{"formula": "C₁₀H₂₂Cl₄N₂Pt", "sg": "P2₁/c", "xc": "r2SCAN+rVV10 shifted to the HSE06 gap", "principal refractive index at 589 nm (47° from a)": 1.71, "refractive index along the b axis at 589 nm": 1.78, "index of refraction at 589 nm for light polarized 23° from the c-axis": 1.79}
{"formula": "PaAg₂Na₂Te₄", "sg": "C2/m", "xc": "r2SCAN+rVV10 shifted to the HSE06 gap", "index of refraction at 589 nm for light polarized 56° from the c-axis": 3.21, "refractive index along the b axis at 589 nm": 3.32, "principal refractive index at 589 nm (31° from a)": 3.40}
{"formula": "FeMg₂BiO₆", "sg": "R3", "xc": "r2SCAN+U shifted to the HSE06 gap", "ordinary refractive index at 589 nm": 2.31, "refractive index along the c axis at 589 nm": 2.29}
{"formula": "Pb4Zr3TiO12", "sg": "P1", "xc": "r2SCAN shifted to the HSE06 gap", "principal refractive index at 589 nm approximately along b*": 2.38, "index of refraction at 589 nm for light polarized 3° from the c-axis": 2.44, "principal refractive index at 589 nm (6° from a)": 2.44}
{"formula": "AuAg₂PSe₄", "sg": "I4̄", "xc": "r2SCAN+rVV10 shifted to the HSE06 gap", "ordinary refractive index at 589 nm": 3.79, "refractive index along the c axis at 589 nm": 3.98}
{"formula": "KNaCe2Br8", "sg": "P2/m", "xc": "r2SCAN+U shifted to the HSE06 gap", "principal refractive index at 589 nm (36° from a)": 1.63, "refractive index along the b axis at 589 nm": 1.68, "index of refraction at 589 nm for light polarized 39° from the c-axis": 1.70}
{"formula": "VLi₃Se₂S₂", "sg": "Cmm2", "xc": "r2SCAN+rVV10 shifted to the HSE06 gap", "a-axis refractive index at 589 nm": 2.34, "refractive index along the b axis at 589 nm": 2.18, "refractive index along the c axis at 589 nm": 2.25}
{"formula": "Ca2SnS4", "sg": "Pbam", "xc": "r2SCAN shifted to the HSE06 gap", "a-axis refractive index at 589 nm": 2.59, "refractive index along the b axis at 589 nm": 2.78, "refractive index along the c axis at 589 nm": 2.63}
{"formula": "PtCuLa₄Ba₂O₁₀", "sg": "Cmmm", "xc": "r2SCAN shifted to the HSE06 gap", "a-axis refractive index at 589 nm": 2.16, "refractive index along the b axis at 589 nm": 2.14, "refractive index along the c axis at 589 nm": 2.18}
{"formula": "LaSCl (lanthanum sulfochloride)", "sg": "P2₁/c", "xc": "r2SCAN+rVV10 shifted to the HSE06 gap", "refractive index at 589 nm normal to the bc plane": 2.11, "refractive index along the c axis at 589 nm": 2.25, "refractive index along the b axis at 589 nm": 2.25}
{"formula": "RbSrZnCl5", "sg": "C2/c", "xc": "r2SCAN+rVV10 shifted to the HSE06 gap", "n (λ = 589 nm, E nearly ⊥ bc)": 1.62, "index of refraction at 589 nm for light polarized 7° from the c-axis": 1.63, "refractive index along the b axis at 589 nm": 1.64}
{"formula": "UThNa₂N₄", "sg": "P2/m", "xc": "r2SCAN shifted to the HSE06 gap", "n (λ = 589 nm, E nearly ⊥ bc)": 2.30, "refractive index along the b axis at 589 nm": 2.84, "index of refraction at 589 nm for light polarized 5° from the c-axis": 2.89}
{"formula": "RhAs₂O₆", "sg": "C2/m", "xc": "r2SCAN shifted to the HSE06 gap", "principal refractive index at 589 nm (25° from a)": 2.19, "refractive index along the b axis at 589 nm": 2.31, "index of refraction at 589 nm for light polarized 30° from the c-axis": 2.33}
{"formula": "Mn₄P₃O₁₂", "sg": "Cc", "xc": "r2SCAN+U shifted to the HSE06 gap", "principal refractive index at 589 nm (11° from a)": 1.65, "index of refraction at 589 nm for light polarized 14° from the c-axis": 1.96, "refractive index along the b axis at 589 nm": 2.68}
{"formula": "InYBa₃S₆", "sg": "R3̄c", "xc": "r2SCAN+rVV10 shifted to the HSE06 gap", "ordinary refractive index at 589 nm": 2.40, "refractive index along the c axis at 589 nm": 2.51}
{"formula": "Ce₂Tl₃NaS₆", "sg": "C2/m", "xc": "r2SCAN+rVV10 shifted to the HSE06 gap", "principal refractive index at 589 nm (11° from a)": 3.33, "refractive index along the b axis at 589 nm": 3.37, "index of refraction at 589 nm for light polarized 29° from the c-axis": 3.37}